Calculated properties

| Formula | Symmetry | Theory | Remark | Lowest zone-center optical phonon frequency (negative if imaginary) [cm⁻¹] |
|---|---|---|---|---|
| Cd2Hg2S3Te | Pmmm | SevenNet-l3i5 (machine-learned potential) | - | -72.07 |
| Al5Ag | Pmma | PET-OMat-S (machine-learned potential) | - | 65.48 |
| Mn2B3 | P63/mmc | HSE06 | - | 166.5 |
| Ag2PuCl6 | C2/m | r²SCAN | doubtful | 37.17 |